transition-state theory on HSE06-D3(BJ)//r2SCAN+rVV10 gives the reaction WCl4* + H2 → WHCl3* + HCl on a-HfO2 (6.7 OH/nm²) after dissociative adsorption of WCl5 into WCl4* and Cl* (10 Pa gas pressure, 1.19 nm² cell) (remark: not checked against measurements; one patch of a glass that a learned potential made) a k_B T² d ln k/dT for the reaction from the adsorbed state at 250 °C of 1.23 eV, a decadic logarithm of the rate coefficient in s⁻¹ for reaction out of the adsorbed state at 250 °C of -1.2, a decadic logarithm of the reverse reaction rate constant, k in s⁻¹, at 250 °C of 9.0, an E_a,des of the gaseous product at 250 °C (Arrhenius) of 0.41 eV, a common logarithm of k_des in s⁻¹ for the volatile product at 250 °C of 11.0 and a decadic logarithm of the reaction probability per incident molecule at 250 °C of -14.5.

optB88-vdW//r2SCAN+rVV10 predicts that the reaction Ru(EtCp)2 → C14H17Ru* + H* (by C-H scission, on the surface's metal atoms; Ru(EtCp)2 = bis(ethylcyclopentadienyl)ruthenium) at a full inhibitor layer of (dimethylamino)dimethyl(octyl)silane (bound by SiMe2(nOct)(NMe2) → SiC12H28N* + ½ H2; 1.1 per nm²), less one molecule per cell, on bare TiN(100) surface (1.78 nm² supercell) (remark: not checked against measurements) has a ΔE, separated reactants → adsorbed products of -0.65 eV.